{"formula": "TS1 for W–O bond cleavage in WO2(OH)-OWO2OH (WO3 cluster model) by aqueous H2PO4⁻", "case": "3 further explicit waters, etchant at 1 mol/L, a path on which the metal first binds the new group; at this point: W-O forms and H transfer", "xc": "ωB97M-V/SMD//B3LYP-D4", "W-O Wiberg bond order (bond to the leaving group)": 0.84, "intrinsic atomic orbital charge on the central W [e]": 2.13, "intrinsic atomic orbital charge on the leaving O [e]": -0.83, "W-O Wiberg bond order (forming bond)": 0.05}
{"formula": "transition state in the aqueous cleavage of the W-O bond of WO2(OH)-OWO2OH (a cluster model of WO3) by OH⁻", "case": "6 further explicit waters, etchant at 1 mol/L, hydrolysis; at this point: W-O breaks", "xc": "ωB97M-V/SMD//B3LYP-D4", "W-O Wiberg bond order (bond to the leaving group)": 0.07, "intrinsic atomic orbital charge on the central W [e]": 2.08, "intrinsic atomic orbital charge on the leaving O [e]": -0.83}